First-principles data

r²SCAN on HSE06 geometries run on wurtzite ZnO (P6_3mc, No. 186), Ag dopant on a Zn site neighboring a Na dopant on a Zn site, charge -1, spin 1/2, about Cs symmetry, nucleus: O with 2 Zn at 1.92 Å, 1 Ag at 2.02 Å and 1 Na at 2.25 Å, 2.02 Å from the atom with the most spin (remark: sensitive to the k-mesh; in a test radical the isotropic part was over 25% off the all-electron value) finished: ¹⁷O hyperfine coupling (A_xx + A_yy + A_zz)/3 = -42.5 MHz, ¹⁷O dipolar hyperfine coupling T (A∥ = a_iso + 2T) = -39.9 MHz